Simulation summary

[DD-PBE0 on HSE06 geometries] m-zirconia, C_O, charge -1, spin 1/2, on the O site with 4 Zr at a mean 2.21 Å, about C1 symmetry, nucleus: Zr with 6 O at 2.05 to 2.31 Å and 1 C at 2.28 Å, 2.28 Å from the atom with the most spin (remark: this charge is never the stable one): ⁹¹Zr nuclear quadrupole coupling constant (NQCC) = -21.8 MHz, N↑ − N↓ in the atom's Voronoi cell = 0.092 electrons